crystal; symmetry; system; method; remark; result
ordered Ba0.5Sr1.5ZrO4; Amm2; -; rigid-ion Morse (force field); doubtful: the cell and its end members may not have kept one structure; formation energy referenced to the I4/mmm phases of Sr2ZrO4 and Ba2ZrO4 5.998 meV/atom
ZrTiSn2Se8; P2/m; sheet, 2 layers; PBE+D3(BJ); -; "avg. NN distance rNN 2.640 Å; thickness d from the bottommost to the topmost atom 9.454 Å; avg. interlayer spacing 6.049 Å"
ordered Ga0.5Al0.5As0.5Sb0.5 (11-20) surface; R3m; thickness t = 8.3 Å; DFT (PBEsol); -; surface energy γ 0.62 J/m2
Sr2MgB2S6 (100) surface; C2/m; thickness t = 9.7 Å; PET-OMAD-S+D3(BJ) (machine-learned potential); -; surface energy γ 0.74 J/m2
GeNiSi (110) surface; F-43m; thickness t = 3.9 Å; DFT (PBE); -; surface energy γ 0.98 J/m2
Hf2ZrTaSe8; C2/m; -; PBE+D3(BJ); -; density of states within about 0.4 eV of the Fermi energy 0.278 states/eV per atom
In2GaAl3N6; P31m; -; PBE+D3(BJ); -; "computed largest spacing between adjacent energy levels near the Fermi level 1.430 eV; computed energy gap between occupied and unoccupied states 1.430 eV"
ordered Mg0.5CdZn0.5SO; Amm2; -; DFT (PBEsol); -; CBM effective mass 0.16 m_0